First-principles data

Compound  Symmetry  System  Method  Remark  Result
Ga3Al2As3P2  No. 8  -  DFT (PBE)  -  hole mass (harmonic mean over directions) 0.174 m_e; energy of mixing from Ga3Al2P5 and Ga3Al2As5 in the Cm structure 10.13 meV/atom
ZrTiN2  P-6m2  (11-20) surface, 4.6 Å film  DFT-LDA  doubtful: it includes the strain energy of another functional's geometry  surface energy 2.84 J/m²
In4AsN2Sb  No. 25  -  DFT (PBE)  doubtful: the cell and its end members may not have kept one structure  energy of mixing from In4As3Sb and In4N3Sb in the Pmm2 structure 128.2 meV/atom
Hf4ZnSn  C2/m  (010) surface, 5.4 Å film  DFT-LDA  -  surface energy 2.28 J/m²